| formula | symmetry | system | functional | density of states within about 0.4 eV of the Fermi energy [states/eV per atom] |
|---|---|---|---|---|
| LiRhAl$_2$ | Fm$\bar{3}$m | neutral V$_\text{Rh}$ defect, 32-site supercell | r2SCAN | 0.339 |